First-principles data

GGA-PBE run on Nb2VRu (P4/mmm), element: V finished: principal component of the electric field gradient at the vanadium nucleus = -2.15 10²¹ V/m², η_Q(V) = 0.00, ⁵¹V nuclear quadrupole coupling constant (C_Q) = 2.71 MHz, highest ν_NQR(⁵¹V) = 0.58 MHz